Simulation summary

Compound, Symmetry, System, Theory, Result
Li2YScSe4, "P2/m, No. 10", -, PBE0-1/3, theoretical bandgap 3.4 eV
CaMg2P2, P-3m1, -3.6% uniaxial strain along [0001], PBEsol, volume 21 Å³/atom